Calculated properties

r2SCAN+SOC predicts that Ge replacing Al in AlZnAg2Te4 (space group #82) (1 of 4 replaced) has a density of states within about 0.4 eV of the Fermi level of 0.427 states/eV per atom.
TASK gives a neutral Pd vacancy in CoPdZn6 (space group P4/mmm) (32-atom cell) a density of states within about 0.4 eV of the Fermi level of 0.456 states/eV per atom.
HSE06 predicts that a neutral Mg antisite on the Au site in AgAuMgBa (space group #160) (32-site supercell) has a density of states within about 0.4 eV of the Fermi level of 0.435 states/eV per atom.
r2SCAN gives W replacing Mn in orthorhombic Al6Mn (1 of 4 replaced) a density of states within about 0.4 eV of the Fermi level of 0.353 states/eV per atom.
r2SCAN predicts that Re substituting for Ge in Mn2CoGe (space group F-43m) (1 in 8) (remark: doubtful) has a density of states within about 0.4 eV of the Fermi level of 0.640 states/eV per atom, a spin polarisation near the Fermi level of -15.29 %, a net spin moment of the cell of 38 μB and a largest spin moment on one atom of 3.722 μB.
HSE06 predicts that W5MoSi2 (space group #115) has a density of states within about 0.4 eV of the Fermi level of 0.345 states/eV per atom, a shear modulus (Hill average) of 157.2 GPa, a Young's modulus (Hill average) of 401.7 GPa, a highest zone-centre vibration of the computed cell of 341.8 cm⁻¹, an energy of mixing from Mo3Si and W3Si in the Pm-3n structure of -2.565 meV/atom and a Poisson's ratio (Hill average) of 0.278.
PBEsol gives Y2AuP2O (space group C2/m) a density of states within about 0.4 eV of the Fermi level of 0.113 states/eV per atom.
AM05 gives InAgCu6Ni4Sn4 (space group C2/m) a density of states within about 0.4 eV of the Fermi level of 0.363 states/eV per atom.